First-principles data

1. BaSc$_{2}$ZrS$_{6}$ in C2/m: r2SCAN+rVV10 magnetic moment 0.0 μB/atom
2. Nb$_{6}$Si$_{5}$ in Ibam: r2SCAN meta-GGA magnetic moment 0.0 μB/atom